First-principles data

## gaseous pentakis(dimethylamido)tantalum (Ta(NMe2)5), Ta atom (bonded to 5 N), isolated molecule
PBEsol ΔSCF on r²SCAN+rVV10 geometries results
remark: its lab check passed, but lacked some of these elements; its calibration, in a metal, may not carry over; less sure for a transition metal in a compound
Ta 4f7/2 BE (vs. E_vac, one-point calibration to experiment): 28.90 eV

## regular As-As bond with added 2 H near the interface of Al2O3 on As-terminated In0.5Ga0.5As(001), d = 1.2 Å into In0.5Ga0.5As, interface 1: upper As-term. In0.5Ga0.5As(001)/Al2O3
HSE06 results
remark: one site in one model; this method missed its lab check
75As isotropic hyperfine interaction at the main spin-bearing atom, charge state +1: 157.9 MHz

## the aqueous oxidation of the Si-Ge bond of Si(OSiH3)2(GeH3)-GeH3 (a cluster model of SiGe under its native oxide) by peracetic acid, 3 further explicit waters, etchant at 1 mol/L, multistep oxidation
LC-ωPBE-D3(BJ)/SMD//B3LYP-D4 results
remark: this method missed its lab check; the change with temperature is unreliable; ωB97M-V's barriers for Ge and SiGe are far above those from measured etch rates
log10 of the per-bond transition state theory rate in s⁻¹ at 80 °C in 1 M etchant: -2.9

## bare (111)-oriented rhodium surface, surface Rh atom (bonded to 9 Rh, and to W of the adsorbate; level with the adsorbate-free surface's top heavy atom) beside reacted WCl6 (split into Cl5W (on Rh) and Cl (on Rh)), adsorption density 1.01 nm⁻²
RPBE ΔSCF on r²SCAN+rVV10 geometries results
remark: its lab check passed, but had no case like this; other products may be lower
BE(Rh 3d5/2) relative to the Fermi edge with single-line experimental calibration: 307.22 eV
Rh 3d5/2 binding energy shift relative to the substrate peak: 0.00 eV

## orthorhombic platinum monosilicide (PtSi) (Pnma, orthorhombic), free-standing wire, 0.46 nm across and running along [010],, 4 atoms/cell, cell formula Pt2Si2
r2SCAN results
remark: the relaxation wasn't fully converged; magnetic here, unlike the bulk, perhaps spuriously
average bond length change upon relaxation from the ideal cut: -4.1 %
maximum wire width measured from nucleus to nucleus: 3.1 Å

## gaseous Ni(MeCp)⁻, triplet, anion of: (methylcyclopentadienyl)nickel
ωB97X-D3(BJ) results
remark: a ground state's spin is unsure
zero point energy (ZPE): 2.952 eV

## Ag single atom on pristine 1H-phase WSe2 monolayer, free-standing, at its landing site
r²SCAN+rVV10 results
net Bader charge of Ag: 0.12 e
Hirshfeld spin moment of Ag: 0.55 μ_B
M_tot: 1 μ_B
shortest Ag–Se distance d_min: 2.88 Å

## Heusler LuCu2In (Fm-3m), r2SCAN structure
r²SCAN + spin-orbit coupling results
⟨v_F⟩: 7.83 ×10⁵ m/s

## hydrogenated amorphous silicon carbonitride (SiCN:H) with 21% H (modelled as Si46N32C26H28), reaction Si-C + H2O → Si-OH + H-C of one molecule with one Si-C bond, at one 1.92 Å bond picked for a low transition state, with the attacked Si bonded to 1 H, 1 N and 2 C, and the leaving C to 1 H and 3 Si at angles of 97°, 112° and 133° to the bond
r²SCAN+rVV10 results
remark: the glass is a bond-switching model; this glass's gap and easiest reactions may be those of defects
ΔE_ZPE (free gas + empty glass → pre-reactive complex): 0.09 eV
ZPE correction to ΔE_rxn (relative to the separated gas molecule and glass): 0.14 eV

## bond scission of adsorbed CHCHCO that gives CCHCO* and H* on cobalt (0001)
harmonic transition-state theory on r²SCAN+rVV10//rev-vdW-DF2 results
remark: the same calculation in rev-vdW-DF2 missed its lab check on barriers
base-10 logarithm of the forward reaction rate constant in s⁻¹ at 200 °C: 5.9
base-10 logarithm of the forward reaction rate constant in s⁻¹ at 300 °C: 7.2
base-10 logarithm of the forward reaction rate constant in s⁻¹ at 400 °C: 8.1
log10(k_rev/s⁻¹) at 300 °C, per site at unit coverages: 8.4

## gas-phase reaction CH3NC(CH3)NCO → CH3NC(CH3)N + CO
ωB97M-V//PBE0-D3(BJ) in PySCF results
remark: not checked against measurements; unsure, as CCSD(T) disagrees; a species has a lower, rearranged form
heat of reaction, ΔH, at 298 K: 305.1 kJ/mol

## amorphous In-Ga-Zn oxide (In:Ga:Zn = 1:2:1), In atom (bonded to 5 O at 2.03 to 2.26 Å), defect-free, quenched sample 4
r2SCAN results
remark: such values missed their lab check, which had only other elements; a learned potential made the glass; the sign means little, as η is near 1
C_Q (e²qQ/h) of ¹¹⁵In: 184 MHz
asymmetry parameter η of the electric field gradient tensor: 0.98